First-principles data

manganese at a Σ5 coincidence-site-lattice symmetric tilt boundary in fcc Cu, (310) plane and [001] tilt axis (occupying Cu lattice sites, 2.47 solutes per nm²) was studied in r2SCAN + Landauer transport (remark: this method missed its lab check on pure metals' clean boundaries; the functionals differ widely on the added resistance; what a magnetic solute adds depends strongly on the functional; may not be converged), where its ΔγGB (specific resistance change from the clean GB) equals 0.027 fΩ m², its area-normalized resistance equals 0.180 fΩ m², its mean electron reflectivity equals 17.1 % and its G/A (Landauer) equals 0.9480 ×10¹⁵ S/m².

Within PBEsol + Landauer transport, H at the symmetric (20-21)[1-210] tilt GB in Ru (hcp) (interstitial solute, areal density 1.39 nm⁻²) (remark: the same calculation in r2SCAN missed its lab check on pure metals' clean boundaries; may not be converged) is found to have a ΔγGB (specific resistance change from the clean GB) of 0.008 fΩ m², an area-normalized resistance of 0.480 fΩ m², a mean electron reflectivity of 41.8 % and a G/A (Landauer) of 0.8700 ×10¹⁵ S/m².

interstitial O at the asymmetric 48.9° grain boundary (1 -4 0)/(-10 -2 7) (Σ51) in bcc Mo (site ranked 115 of 121 from the most stable by a learned potential, 0.81 solute atoms per nm²) was studied in r2SCAN + Landauer transport (remark: this method missed its lab check on pure metals' clean boundaries), where its ΔγGB (specific resistance change from the clean GB) equals 0.036 fΩ m², its area-normalized resistance equals 1.06 fΩ m², its 1 − T̄ for electrons incident from the (1 -4 0) grain (T̄ = mean transmission probability) equals 57.2 %, its 1 − T̄ for electrons incident from the (-10 -2 7) grain (T̄ = mean transmission probability) equals 55.1 % and its G/A (Landauer) equals 0.5320 ×10¹⁵ S/m².

interstitial O at the asymmetric 35.4° grain boundary (1 -4 1)/(-11 -4 5) (Σ27) in bcc W (site ranked 29 of 88 from the most stable by a learned potential, 0.78 solute atoms per nm²) was studied in r2SCAN + Landauer transport (remark: this method missed its lab check on pure metals' clean boundaries; the solute changed the boundary's structure), where its ΔγGB (specific resistance change from the clean GB) equals 0.075 fΩ m², its area-normalized resistance equals 1.53 fΩ m², its 1 − T̄ for electrons incident from the (1 -4 1) grain (T̄ = mean transmission probability) equals 57.2 %, its 1 − T̄ for electrons incident from the (-11 -4 5) grain (T̄ = mean transmission probability) equals 56.2 % and its G/A (Landauer) equals 0.3710 ×10¹⁵ S/m².

a symmetric Σ5 [001] tilt grain boundary on the (310) plane of CsCl-type NiAl containing Mo in place of Ni (with 1.29 solute atoms per square nanometre) was studied in PBEsol + Landauer transport (remark: the same calculation in r2SCAN missed its lab check on pure metals' clean boundaries; may not be converged), where its ΔγGB (specific resistance change from the clean GB) equals 0.27 fΩ m², its area-normalized resistance equals 0.826 fΩ m², its mean electron reflectivity equals 45.4 % and its G/A (Landauer) equals 0.5494 ×10¹⁵ S/m².

Ti replacing Ni at a (110) twin boundary in NiSi (MnP-type) (with 2.94 solute atoms per square nanometre) was studied in LAK + Landauer transport (remark: the same calculation in r2SCAN missed its lab check on pure metals' clean boundaries; may not be converged), where its ΔγGB (specific resistance change from the clean GB) equals 1 fΩ m², its area-normalized resistance equals 2.18 fΩ m², its mean electron reflectivity equals 56.7 % and its G/A (Landauer) equals 0.2595 ×10¹⁵ S/m².

P at the symmetric Σ9 (221)[1-10] tilt GB in Ir (fcc) (interstitial solute, areal density 1.13 nm⁻²) was studied in LAK + Landauer transport (remark: the same calculation in r2SCAN missed its lab check on pure metals' clean boundaries; may not be converged), where its ΔγGB (specific resistance change from the clean GB) equals 0.029 fΩ m², its area-normalized resistance equals 0.703 fΩ m², its mean electron reflectivity equals 57.5 % and its G/A (Landauer) equals 0.8185 ×10¹⁵ S/m².

a symmetric Σ5 [001] tilt grain boundary on the (310) plane of CsCl-type RuAl containing Ag in place of Al (with 1.18 solute atoms per square nanometre) was studied in PBEsol + Landauer transport (remark: the same calculation in r2SCAN missed its lab check on pure metals' clean boundaries; may not be converged), where its ΔγGB (specific resistance change from the clean GB) equals 0.060 fΩ m², its area-normalized resistance equals 2.30 fΩ m², its mean electron reflectivity equals 75.1 % and its G/A (Landauer) equals 0.3264 ×10¹⁵ S/m².

Within LAK + Landauer transport, silver at a Σ5 coincidence-site-lattice symmetric tilt boundary in fcc Rh, (210) plane and [001] tilt axis (occupying Rh lattice sites, 6.19 solutes per nm²) (remark: the same calculation in r2SCAN missed its lab check on pure metals' clean boundaries; may not be converged) is found to have a ΔγGB (specific resistance change from the clean GB) of 0.254 fΩ m², an area-normalized resistance of 0.555 fΩ m², a mean electron reflectivity of 56.9 % and a G/A (Landauer) of 1.024 ×10¹⁵ S/m².

Within r2SCAN + Landauer transport, H at the asymmetric 35.4° grain boundary (1 -4 1)/(-11 -4 5) (Σ27) in L12 Al3Sc (lowest-lying configuration found, 1.88 solute atoms nm⁻²) (remark: this method missed its lab check on pure metals' clean boundaries) is found to have a ΔγGB (specific resistance change from the clean GB) of -0.014 fΩ m², an area-normalized resistance of 1.75 fΩ m², a 1 − T̄ for electrons incident from the (1 -4 1) grain (T̄ = mean transmission probability) of 50.6 %, a 1 − T̄ for electrons incident from the (-11 -4 5) grain (T̄ = mean transmission probability) of 49.4 % and a G/A (Landauer) of 0.2854 ×10¹⁵ S/m².

the θ-CuAl2 (112)[1-10] STGB with interstitial H (with 1.21 solute atoms per square nanometre) was studied in r2SCAN + Landauer transport (remark: this method missed its lab check on pure metals' clean boundaries; may include another fault beside the boundary; a lower structure may exist; may not be converged), where its ΔγGB (specific resistance change from the clean GB) equals 0.056 fΩ m², its area-normalized resistance equals 0.644 fΩ m², its mean electron reflectivity equals 39.0 % and its G/A (Landauer) equals 0.6062 ×10¹⁵ S/m².

F occupying an interstitial site at the (011) twin boundary of C54-structured TiSi2 (0.88 solute atoms nm⁻², cell setting with a shortest and c longest) was studied in LAK + Landauer transport (remark: the same calculation in r2SCAN missed its lab check on pure metals' clean boundaries; may not be converged), where its ΔγGB (specific resistance change from the clean GB) equals 0.268 fΩ m², its area-normalized resistance equals 1.08 fΩ m², its mean electron reflectivity equals 39.9 % and its G/A (Landauer) equals 0.3699 ×10¹⁵ S/m².